Relaxed structures from a DFT study of interstitial Zn at the Frank partial of vacancy type in Si (Fd-3m)

They can include metastable forms and reference structures, such as a clean host or a free molecule. Learned potentials proposed many of the starting structures, and made any amorphous part.

The defect in the dipole's cell (Si616Zn, charge +1, net moment 1 μB), relaxed in r2SCAN:
617
Lattice="21.269 -20.057 -2.2998 19.0102 20.057 1.6686 0 0 15.3992" pbc="T T T"
Si 31.864 -7.05 -0.559
Si 34.039 -6.043 -0.592
Si 34.052 -3.647 -0.618
Si 29.65 -3.193 -0.605
Si 36.287 -2.786 -0.626
Si 22.996 -13.395 -0.362
Si 23.019 -11.047 -0.365
Si 29.716 -10.596 -0.446
Si 25.246 -10.188 -0.393
Si 25.265 -7.838 -0.392
Si 20.732 -7.303 -0.357
Si 27.454 -6.871 -0.427
Si 20.718 -4.997 -0.352
Si 27.518 -4.502 -0.422
Si 22.919 -4.224 -0.364
Si 18.593 -1.136 -0.362
Si 18.444 -17.278 -0.342
Si 20.717 -16.527 -0.349
Si 20.741 -14.179 -0.342
Si 16.191 -13.32 -0.305
Si 16.2 -10.959 -0.296
Si 18.482 -10.343 -0.33
Si 18.493 -8.025 -0.336
Si 14.018 -6.882 -0.294
Si 14.034 -4.548 -0.328
Si 16.34 -4.171 -0.342
Si 22.719 -1.947 -0.288
Si 11.761 -9.715 -0.197
Si 11.729 -7.327 -0.165
Si 24.814 -1.101 -0.208
Si 7.36 -6.054 -0.086
Si 24.834 1.165 -0.124
Si 7.394 -3.636 -0.045
Si 9.663 -2.886 -0.048
Zn 27.712 -1.786 0.037
Si 2.825 -0.382 0.041
Si 27.111 1.405 0.032
Si 7.315 0.439 0.129
Si 9.55 -0.348 0.241
Si 30.771 0.382 1.09
Si 32.993 -0.423 1.2
Si 30.76 -3.905 1.346
Si 32.928 -2.861 1.309
Si 13.177 -1.367 1.278
Si 39.709 -0.38 1.3
Si 37.462 0.395 1.275
Si 30.725 -6.331 1.371
Si 15.455 -1.137 1.436
Si 30.633 2.921 1.364
Si 32.901 3.663 1.363
Si 32.927 6.08 1.405
Si 26.372 -13.261 1.538
Si 26.398 -10.886 1.527
Si 28.579 -9.889 1.489
Si 28.617 -7.503 1.487
Si 24.113 -7.16 1.541
Si 26.286 -3.886 1.529
Si 15.429 1.128 1.533
Si 28.556 7.354 1.483
Si 28.523 9.742 1.516
Si 21.867 -17.289 1.574
Si 24.125 -16.491 1.568
Si 17.322 -14.124 1.612
Si 24.144 -14.129 1.561
Si 19.599 -13.426 1.588
Si 19.621 -11.088 1.591
Si 21.874 -10.324 1.565
Si 15.11 -10.096 1.638
Si 21.886 -7.993 1.565
Si 15.105 -7.751 1.626
Si 17.395 -7.244 1.593
Si 17.414 -4.946 1.584
Si 24.098 -4.834 1.552
Si 19.633 -4.228 1.579
Si 12.965 -3.655 1.595
Si 19.6 -1.923 1.575
Si 21.741 -1.146 1.639
Si 17.536 1.951 1.609
Si 26.267 6.91 1.614
Si 21.801 10.359 1.649
Si 24.082 10.98 1.615
Si 24.096 13.342 1.623
Si 12.836 -10.646 1.71
Si 21.699 1.153 1.686
Si 17.357 4.229 1.681
Si 23.945 4.191 1.666
Si 12.775 4.423 1.74
Si 26.248 4.576 1.653
Si 19.557 5.007 1.673
Si 19.548 7.314 1.677
Si 14.992 7.809 1.715
Si 21.786 8.04 1.657
Si 15.024 10.169 1.714
Si 17.252 11.043 1.685
Si 17.283 13.395 1.68
Si 19.538 14.186 1.66
Si 19.568 16.536 1.666
Si 21.841 17.291 1.659
Si 8.415 -6.998 1.822
Si 10.659 -6.37 1.785
Si 10.662 -3.951 1.835
Si 25.964 -1.575 1.772
Si 23.842 1.92 1.788
Si 12.803 6.801 1.754
Si 10.565 10.601 1.766
Si 3.98 -3.553 1.908
Si 6.25 -2.803 1.898
Si 3.999 2.799 1.942
Si 10.694 3.147 1.932
Si 6.234 3.659 1.934
Si 6.243 6.054 1.909
Si 8.42 7.056 1.877
Si 6.199 -0.39 2.028
Si 27.653 0.15 2.026
Si 3.963 0.406 1.978
Si 10.568 0.681 2.223
Si 29.706 -0.656 2.929
Si 12.606 -0.118 3.146
Si 34.101 0.409 3.147
Si 34.057 -3.652 3.237
Si 29.584 -3.131 3.233
Si 36.29 -2.788 3.227
Si 36.332 -0.394 3.193
Si 31.865 -7.055 3.297
Si 34.041 -6.047 3.26
Si 34.039 2.823 3.271
Si 36.308 3.57 3.259
Si 29.628 3.977 3.332
Si 31.872 7.022 3.346
Si 29.718 -10.6 3.406
Si 27.474 -6.792 3.413
Si 27.508 -4.409 3.429
Si 16.448 -1.901 3.383
Si 29.627 6.397 3.382
Si 18.447 -17.276 3.508
Si 20.719 -16.524 3.501
Si 20.745 -14.174 3.508
Si 23.001 -13.386 3.488
Si 16.188 -13.322 3.545
Si 23.028 -11.034 3.485
Si 18.481 -10.344 3.521
Si 25.257 -10.163 3.456
Si 18.493 -8.025 3.515
Si 25.287 -7.803 3.457
Si 20.732 -7.303 3.496
Si 20.722 -4.996 3.501
Si 14.034 -4.548 3.522
Si 16.339 -4.171 3.508
Si 22.925 -4.227 3.495
Si 18.59 -1.135 3.49
Si 18.542 1.164 3.537
Si 14.222 1.584 3.453
Si 25.176 7.775 3.544
Si 25.174 10.119 3.531
Si 27.447 10.671 3.458
Si 16.199 -10.96 3.555
Si 14.018 -6.882 3.556
Si 22.734 -1.948 3.567
Si 20.684 1.938 3.601
Si 27.324 3.685 3.574
Si 13.974 3.87 3.64
Si 20.65 4.244 3.595
Si 16.163 4.822 3.617
Si 22.867 4.964 3.591
Si 16.159 7.149 3.632
Si 22.888 7.262 3.578
Si 18.386 7.996 3.607
Si 18.404 10.328 3.606
Si 13.883 10.889 3.644
Si 20.658 11.098 3.58
Si 13.911 13.266 3.631
Si 20.685 13.437 3.581
Si 16.138 14.138 3.608
Si 22.961 14.141 3.556
Si 16.161 16.501 3.6
Si 18.418 17.3 3.593
Si 11.761 -9.715 3.653
Si 11.729 -7.328 3.685
Si 24.822 -1.095 3.738
Si 24.836 1.171 3.741
Si 11.667 7.496 3.691
Si 11.704 9.886 3.685
Si 7.36 -6.053 3.763
Si 7.394 -3.636 3.805
Si 9.663 -2.886 3.802
Si 9.562 6.325 3.801
Si 2.824 -0.382 3.89
Si 0.578 0.392 3.865
Si 27.11 1.397 3.919
Si 7.369 2.875 3.862
Si 9.55 3.893 3.85
Si 7.315 0.439 3.979
Si 9.55 -0.348 4.09
Si 30.735 0.37 4.918
Si 32.971 -0.424 5.034
Si 13.179 -1.367 5.129
Si 37.468 0.396 5.128
Si 30.72 -6.313 5.216
Si 30.734 -3.88 5.165
Si 32.916 -2.861 5.153
Si 39.712 -0.38 5.152
Si 30.625 2.91 5.214
Si 32.894 3.657 5.212
Si 28.577 -9.876 5.332
Si 28.614 -7.483 5.326
Si 15.457 -1.137 5.288
Si 32.924 6.076 5.254
Si 28.556 7.353 5.332
Si 21.868 -17.287 5.423
Si 24.126 -16.489 5.417
Si 24.146 -14.126 5.41
Si 19.6 -13.423 5.437
Si 26.373 -13.256 5.386
Si 19.624 -11.084 5.44
Si 26.399 -10.879 5.375
Si 21.879 -10.317 5.414
Si 21.896 -7.985 5.415
Si 17.394 -7.244 5.443
Si 24.123 -7.141 5.391
Si 17.414 -4.946 5.434
Si 24.122 -4.814 5.409
Si 19.633 -4.229 5.43
Si 26.311 -3.863 5.383
Si 12.966 -3.655 5.445
Si 19.599 -1.924 5.424
Si 15.431 1.128 5.383
Si 28.523 9.741 5.365
Si 17.323 -14.123 5.461
Si 15.11 -10.096 5.487
Si 15.105 -7.751 5.476
Si 21.74 -1.15 5.492
Si 21.694 1.15 5.535
Si 17.539 1.95 5.459
Si 17.358 4.229 5.532
Si 23.947 4.193 5.516
Si 26.251 4.572 5.5
Si 19.558 5.006 5.524
Si 26.267 6.908 5.462
Si 19.548 7.313 5.527
Si 21.786 8.039 5.507
Si 21.802 10.358 5.499
Si 17.252 11.043 5.535
Si 24.082 10.98 5.464
Si 24.096 13.342 5.473
Si 17.283 13.396 5.53
Si 19.538 14.187 5.51
Si 19.568 16.537 5.516
Si 21.841 17.291 5.508
Si 12.837 -10.646 5.559
Si 10.659 -6.37 5.635
Si 26.082 -1.578 5.612
Si 23.833 1.923 5.648
Si 12.774 4.424 5.589
Si 12.802 6.802 5.604
Si 14.992 7.81 5.564
Si 15.024 10.169 5.564
Si 10.567 10.597 5.618
Si 8.415 -6.997 5.671
Si 10.662 -3.951 5.685
Si 6.25 -2.803 5.747
Si 8.421 7.053 5.729
Si 3.98 -3.553 5.758
Si 3.963 0.406 5.827
Si 3.999 2.799 5.792
Si 10.694 3.147 5.782
Si 6.234 3.659 5.784
Si 6.244 6.053 5.76
Si 6.199 -0.39 5.878
Si 27.689 0.135 5.886
Si 10.567 0.681 6.072
Si 29.728 -0.665 6.79
Si 36.324 -0.393 7.037
Si 12.604 -0.117 6.995
Si 34.088 0.407 6.985
Si 31.861 -7.045 7.142
Si 34.039 -6.044 7.109
Si 34.051 -3.648 7.082
Si 29.593 -3.132 7.085
Si 36.286 -2.787 7.074
Si 34.037 2.821 7.118
Si 36.307 3.57 7.108
Si 16.454 -1.902 7.234
Si 29.626 3.978 7.179
Si 29.627 6.397 7.231
Si 31.871 7.023 7.195
Si 23.002 -13.384 7.338
Si 23.03 -11.032 7.334
Si 29.715 -10.59 7.252
Si 25.259 -10.16 7.306
Si 25.291 -7.8 7.307
Si 20.735 -7.3 7.344
Si 27.481 -6.793 7.267
Si 27.516 -4.415 7.28
Si 22.927 -4.218 7.343
Si 18.597 -1.136 7.344
Si 14.221 1.585 7.302
Si 27.447 10.672 7.307
Si 18.447 -17.276 7.357
Si 20.72 -16.523 7.35
Si 20.746 -14.173 7.357
Si 16.19 -13.321 7.394
Si 16.201 -10.959 7.404
Si 18.483 -10.342 7.37
Si 18.496 -8.024 7.364
Si 14.018 -6.881 7.406
Si 20.727 -4.994 7.35
Si 14.035 -4.547 7.371
Si 16.34 -4.171 7.358
Si 22.749 -1.94 7.418
Si 18.542 1.163 7.389
Si 27.324 3.684 7.425
Si 20.652 4.241 7.445
Si 22.869 4.962 7.442
Si 22.889 7.261 7.429
Si 25.176 7.775 7.392
Si 25.174 10.119 7.38
Si 20.657 11.099 7.429
Si 20.684 13.438 7.43
Si 22.961 14.141 7.406
Si 18.42 17.3 7.444
Si 11.761 -9.714 7.502
Si 11.729 -7.327 7.535
Si 24.853 -1.113 7.513
Si 20.684 1.935 7.453
Si 13.974 3.871 7.49
Si 16.162 4.822 7.466
Si 16.159 7.15 7.481
Si 11.668 7.495 7.542
Si 18.385 7.997 7.456
Si 11.705 9.885 7.537
Si 18.404 10.329 7.455
Si 13.883 10.888 7.495
Si 13.911 13.265 7.483
Si 16.139 14.137 7.459
Si 16.163 16.5 7.451
Si 7.36 -6.054 7.613
Si 24.835 1.154 7.588
Si 7.394 -3.636 7.655
Si 9.663 -2.886 7.651
Si 2.826 -0.382 7.741
Si 0.581 0.393 7.716
Si 27.111 1.396 7.741
Si 7.369 2.875 7.713
Si 9.55 3.893 7.702
Si 9.563 6.324 7.653
Si 7.315 0.439 7.829
Si 9.55 -0.348 7.94
Si 30.748 0.373 8.764
Si 32.978 -0.422 8.887
Si 30.74 -3.881 9.015
Si 32.919 -2.859 9.004
Si 13.177 -1.367 8.977
Si 39.71 -0.38 8.999
Si 37.464 0.397 8.973
Si 30.721 -6.313 9.069
Si 15.454 -1.137 9.135
Si 30.628 2.914 9.059
Si 32.896 3.66 9.059
Si 32.926 6.078 9.103
Si 26.373 -13.256 9.236
Si 26.4 -10.879 9.225
Si 28.578 -9.876 9.185
Si 28.616 -7.485 9.181
Si 24.124 -7.139 9.239
Si 26.313 -3.861 9.228
Si 15.429 1.128 9.232
Si 28.555 7.358 9.178
Si 28.523 9.745 9.213
Si 21.868 -17.287 9.273
Si 24.125 -16.489 9.267
Si 17.325 -14.121 9.31
Si 24.146 -14.126 9.259
Si 19.602 -13.422 9.287
Si 19.626 -11.083 9.289
Si 21.88 -10.316 9.264
Si 15.111 -10.094 9.336
Si 21.897 -7.984 9.264
Si 15.106 -7.75 9.325
Si 17.396 -7.243 9.292
Si 17.417 -4.945 9.284
Si 24.124 -4.812 9.255
Si 19.636 -4.228 9.28
Si 12.965 -3.655 9.294
Si 19.611 -1.923 9.278
Si 21.755 -1.151 9.344
Si 17.536 1.951 9.308
Si 26.25 4.578 9.345
Si 26.266 6.911 9.311
Si 21.801 10.359 9.349
Si 24.082 10.98 9.314
Si 24.096 13.342 9.322
Si 12.838 -10.643 9.408
Si 26.082 -1.573 9.427
Si 21.696 1.149 9.388
Si 17.357 4.23 9.381
Si 23.948 4.187 9.368
Si 12.775 4.423 9.44
Si 19.557 5.007 9.372
Si 19.548 7.314 9.376
Si 14.992 7.809 9.415
Si 21.786 8.041 9.356
Si 15.024 10.169 9.415
Si 17.252 11.043 9.385
Si 17.283 13.395 9.381
Si 19.538 14.186 9.36
Si 19.568 16.536 9.366
Si 21.841 17.291 9.359
Si 8.415 -6.997 9.522
Si 10.658 -6.37 9.485
Si 10.662 -3.951 9.534
Si 23.837 1.915 9.491
Si 12.803 6.801 9.454
Si 10.565 10.605 9.466
Si 3.98 -3.553 9.608
Si 6.25 -2.803 9.597
Si 4 2.801 9.642
Si 10.695 3.146 9.632
Si 6.234 3.661 9.634
Si 6.244 6.056 9.609
Si 8.42 7.06 9.577
Si 6.2 -0.39 9.728
Si 27.689 0.14 9.712
Si 3.963 0.407 9.678
Si 10.568 0.68 9.922
Si 29.726 -0.652 10.629
Si 12.606 -0.119 10.845
Si 34.097 0.412 10.833
Si 34.053 -3.647 10.932
Si 29.588 -3.123 10.926
Si 36.288 -2.787 10.925
Si 36.33 -0.393 10.887
Si 31.861 -7.05 10.992
Si 34.039 -6.044 10.961
Si 34.041 2.826 10.965
Si 36.311 3.572 10.956
Si 29.628 3.992 11.019
Si 31.873 7.026 11.044
Si 29.717 -10.597 11.101
Si 27.477 -6.792 11.118
Si 27.513 -4.41 11.128
Si 16.448 -1.901 11.081
Si 29.627 6.408 11.077
Si 18.446 -17.275 11.207
Si 20.719 -16.523 11.2
Si 20.746 -14.173 11.207
Si 23.001 -13.385 11.187
Si 16.194 -13.316 11.244
Si 23.029 -11.033 11.184
Si 18.484 -10.34 11.219
Si 25.258 -10.161 11.155
Si 18.497 -8.022 11.213
Si 25.289 -7.801 11.155
Si 20.736 -7.3 11.193
Si 20.729 -4.993 11.201
Si 14.033 -4.548 11.22
Si 16.338 -4.171 11.206
Si 22.933 -4.222 11.192
Si 18.588 -1.135 11.186
Si 18.538 1.164 11.237
Si 14.222 1.584 11.153
Si 25.176 7.775 11.242
Si 25.174 10.119 11.231
Si 27.447 10.671 11.157
Si 16.202 -10.955 11.253
Si 14.018 -6.882 11.255
Si 22.766 -1.942 11.274
Si 24.876 -1.112 11.342
Si 20.68 1.938 11.299
Si 27.325 3.697 11.27
Si 13.974 3.87 11.34
Si 20.65 4.243 11.294
Si 16.162 4.822 11.316
Si 22.867 4.965 11.288
Si 16.16 7.149 11.332
Si 22.888 7.263 11.277
Si 18.386 7.996 11.306
Si 18.404 10.328 11.305
Si 13.882 10.889 11.345
Si 20.658 11.099 11.279
Si 13.909 13.267 11.332
Si 20.685 13.437 11.281
Si 16.137 14.138 11.308
Si 22.962 14.141 11.256
Si 16.16 16.501 11.299
Si 18.418 17.3 11.293
Si 11.761 -9.715 11.352
Si 11.729 -7.327 11.384
Si 24.834 1.153 11.441
Si 11.667 7.497 11.39
Si 11.703 9.887 11.385
Si 7.36 -6.054 11.463
Si 7.394 -3.636 11.505
Si 9.663 -2.886 11.501
Si 9.55 3.894 11.55
Si 9.562 6.325 11.499
Si 2.824 -0.382 11.59
Si 0.577 0.393 11.565
Si 27.106 1.408 11.558
Si 7.369 2.875 11.561
Si 7.315 0.439 11.678
Si 9.55 -0.348 11.79
Si 30.767 0.434 12.567
Si 32.981 -0.412 12.731
Si 30.749 -3.89 12.834
Si 13.178 -1.367 12.828
Si 37.464 0.397 12.825
Si 30.714 -6.326 12.919
Si 32.921 -2.85 12.853
Si 39.71 -0.38 12.851
Si 30.637 2.948 12.9
Si 32.908 3.671 12.908
Si 28.577 -9.887 13.033
Si 28.611 -7.5 13.025
Si 15.455 -1.138 12.986
Si 32.93 6.086 12.953
Si 28.555 7.355 13.031
Si 21.867 -17.288 13.123
Si 24.124 -16.491 13.116
Si 24.144 -14.129 13.109
Si 19.601 -13.423 13.137
Si 26.372 -13.261 13.085
Si 19.624 -11.085 13.139
Si 26.396 -10.886 13.074
Si 21.878 -10.32 13.113
Si 21.894 -7.987 13.113
Si 17.395 -7.244 13.141
Si 24.122 -7.146 13.089
Si 17.413 -4.946 13.132
Si 24.125 -4.818 13.109
Si 19.631 -4.229 13.126
Si 26.319 -3.871 13.089
Si 12.966 -3.655 13.144
Si 19.598 -1.923 13.119
Si 15.43 1.128 13.083
Si 28.523 9.743 13.064
Si 17.324 -14.122 13.161
Si 15.11 -10.095 13.186
Si 15.105 -7.751 13.175
Si 21.739 -1.147 13.179
Si 21.689 1.153 13.234
Si 17.537 1.95 13.159
Si 17.357 4.229 13.231
Si 23.946 4.194 13.213
Si 26.25 4.576 13.197
Si 19.557 5.007 13.222
Si 26.266 6.91 13.162
Si 19.548 7.313 13.227
Si 21.786 8.04 13.206
Si 21.802 10.358 13.199
Si 17.252 11.043 13.235
Si 24.083 10.98 13.164
Si 24.096 13.342 13.173
Si 17.282 13.396 13.23
Si 19.538 14.187 13.21
Si 19.567 16.537 13.215
Si 21.841 17.291 13.208
Si 12.836 -10.645 13.259
Si 10.659 -6.37 13.335
Si 26.084 -1.564 13.298
Si 23.829 1.924 13.335
Si 12.774 4.424 13.289
Si 12.802 6.802 13.303
Si 14.992 7.809 13.264
Si 15.024 10.169 13.264
Si 10.566 10.601 13.317
Si 8.415 -6.998 13.372
Si 10.662 -3.951 13.384
Si 6.25 -2.803 13.447
Si 8.421 7.055 13.426
Si 3.98 -3.553 13.458
Si 3.962 0.406 13.527
Si 3.999 2.799 13.491
Si 10.694 3.147 13.482
Si 6.234 3.659 13.483
Si 6.243 6.053 13.458
Si 6.199 -0.39 13.577
Si 27.737 0.185 13.554
Si 10.567 0.681 13.772
Si 29.838 -0.622 14.466
Si 36.324 -0.392 14.737
Si 12.605 -0.118 14.695
Si 34.09 0.412 14.689
Si 34.039 2.827 14.819
Si 36.309 3.571 14.807
Si 16.451 -1.901 14.932
Si 29.628 3.98 14.881
Si 29.626 6.4 14.931
Si 31.872 7.024 14.895
Si 14.221 1.585 15.002
Si 27.447 10.671 15.008
Si 18.541 1.164 15.088
Si 27.322 3.697 15.127
Si 20.65 4.244 15.144
Si 22.868 4.964 15.139
Si 22.888 7.262 15.128
Si 25.177 7.775 15.093
Si 25.174 10.119 15.081
Si 20.658 11.099 15.129
Si 20.685 13.438 15.13
Si 22.961 14.141 15.106
Si 16.161 16.501 15.149
Si 18.419 17.3 15.143
Si 20.683 1.938 15.152
Si 13.974 3.87 15.189
Si 16.162 4.822 15.166
Si 16.159 7.149 15.181
Si 11.667 7.495 15.241
Si 18.385 7.996 15.156
Si 11.704 9.885 15.235
Si 18.404 10.329 15.155
Si 13.883 10.889 15.194
Si 13.911 13.266 15.182
Si 16.139 14.138 15.158
Si 0.578 0.392 15.415
Si 7.369 2.875 15.411
Si 9.55 3.893 15.4
Si 9.562 6.325 15.35
